Computed values

Formula, Symmetry, Case, Theory, Remark, Result
orthorhombic RuSeSi, #31, -, "HSE06 with spin-orbit coupling where it matters, at 300 K", -, density-of-states mass of the holes in HSE06 0.60 mₑ
trigonal beryllium perrhenate, #164, -, "HSE06 with spin-orbit coupling where it matters, at 300 K", -, density-of-states mass of the holes in HSE06 5.02 mₑ
triclinic Hg3O6V2, #2, carriers: holes, "HSE06 with spin-orbit coupling where it matters, at 300 K", -, density-of-states mass of the holes in HSE06 3.06 mₑ
orthorhombic indium monosulfide, #58, -, "HSE06 with spin-orbit coupling where it matters, at 300 K", -, density-of-states mass of the holes in HSE06 1.97 mₑ
tetragonal Be2HgTe4Zn, #115, -, "HSE06 with spin-orbit coupling where it matters, at 300 K", -, density-of-states mass of the holes in HSE06 0.28 mₑ; density-of-states mass of the electrons in HSE06 0.32 mₑ
tetragonal Be2C3Si2, #119, -, "HSE06 with spin-orbit coupling where it matters, at 300 K", -, density-of-states mass of the holes in HSE06 2.67 mₑ
cubic C3Lu4, #220, carriers: holes, "HSE06 with spin-orbit coupling where it matters, at 300 K", -, density-of-states mass of the holes in HSE06 0.43 mₑ
hexagonal ordered W0.75Mo0.25Se2, #187, -, "HSE06 with spin-orbit coupling where it matters, at 300 K", -, density-of-states mass of the holes in HSE06 1.28 mₑ
cubic In2N4W, #227, -, "HSE06 with spin-orbit coupling where it matters, at 300 K", -, density-of-states mass of the holes in HSE06 1.03 mₑ
rhombohedral I2Pb2Te, #166, -, "HSE06 with spin-orbit coupling where it matters, at 300 K", -, density-of-states mass of the holes in HSE06 0.37 mₑ; density-of-states mass of the electrons in HSE06 0.32 mₑ
orthorhombic AsInLiPZn, #25, -, HSE, -, "density-of-states mass of the holes in HSE06 0.40 mₑ; density-of-states mass of the electrons in HSE06 0.10 mₑ; complexity factor of the holes in HSE06 2.1; hole mass in HSE06, in the lightest direction 0.11 mₑ; hole mass in HSE06, in the heaviest direction 2.63 mₑ; least vertical distance from the holes' band to the next, near its edge, in HSE06 0.17 eV"
rhombohedral C8MgSi8, #166, -, "HSE06 with spin-orbit coupling where it matters, at 300 K", -, density-of-states mass of the holes in HSE06 1.43 mₑ
orthorhombic F13H8K6Mg7Na, #25, carriers: holes, "HSE06 with spin-orbit coupling where it matters, at 300 K", -, density-of-states mass of the holes in HSE06 1.13 mₑ
monoclinic CdI6Sn2, #12, -, "HSE06 with spin-orbit coupling where it matters, at 300 K", -, density-of-states mass of the holes in HSE06 1.92 mₑ
rhombohedral InO2Y, #160, -, "HSE06 with spin-orbit coupling where it matters, at 300 K", -, density-of-states mass of the holes in HSE06 3.19 mₑ
cubic BeIn2S4, #227, -, "HSE06 with spin-orbit coupling where it matters, at 300 K", -, density-of-states mass of the holes in HSE06 10.33 mₑ
orthorhombic silicon monotelluride, #36, -, "HSE06 with spin-orbit coupling where it matters, at 300 K", -, density-of-states mass of the holes in HSE06 1.25 mₑ
hexagonal C2MgSi2, #187, -, "HSE06 with spin-orbit coupling where it matters, at 300 K", -, density-of-states mass of the holes in HSE06 2.80 mₑ
rhombohedral AlAsSeZn, #160, -, "HSE06 with spin-orbit coupling where it matters, at 300 K", -, density-of-states mass of the holes in HSE06 0.52 mₑ
orthorhombic N4SiSnZn2, #31, -, "HSE06 with spin-orbit coupling where it matters, at 300 K", -, density-of-states mass of the holes in HSE06 2.58 mₑ
monoclinic F2FeO2Sb, #15, -, "HSE06 with spin-orbit coupling where it matters, at 300 K", without spin-orbit coupling, density-of-states mass of the holes in HSE06 3.21 mₑ
PdSi64, P-43m, -, "HSE06 with spin-orbit coupling where it matters, at 300 K", -, density-of-states mass of the holes in HSE06 1.32 mₑ
MgAs2Cl2, P-3m1, -, "HSE06 with spin-orbit coupling where it matters, at 300 K", -, density-of-states mass of the holes in HSE06 0.80 mₑ
monoclinic As5Cd2Ga4InS5Zn3, #6, -, "HSE06 with spin-orbit coupling where it matters, at 300 K", -, density-of-states mass of the holes in HSE06 0.60 mₑ